First-principles data

According to transition-state theory on ωB97M-V//r2SCAN+rVV10, HfCl4 adsorbed on a full inhibitor layer of aniline (bound by aniline + NH2* → C6H6N* + NH3; 3.8 per nm²) on aminated monoclinic HfO2(001), with 3.8 bridging NH2 and 3.8 bridging OH per nm² (1.06 nm² cell, gas at 10 Pa) (remark: not checked against measurements; the slab has a lower form; with estimated vibrations) has a log₁₀ of the equilibrium fractional surface coverage of the undissociated molecule at 250 °C, reactions excluded of -1.8.